Calculations on CH3OH adsorbed on Rh(211) precovered with 1.7 hfac per nm² (1.78 nm² cell, hfac: hexafluoroacetylacetonate) with rev-vdW-DF2 (remark: the layer has a lower arrangement that the search missed; the search may have missed a lower arrangement of the layer) yield a shortest bond from adsorbate O to surface Rh of 2.15 Å, a C-H bond length within the adsorbate of 1.10 Å, a C-O bond length within the adsorbate of 1.45 Å and a O-H bond length within the adsorbate of 0.99 Å.